HISS gives alpha-Ti3C2Si a density of states within about 0.4 eV of the Fermi level of 0.246 states/eV per atom.
LDA gives a neutral Mo vacancy defect (14-fold site) in Mo4Cr3 in P6/mmm (28-atom host supercell) a density of states within about 0.4 eV of the Fermi level of 1.048 states/eV per atom.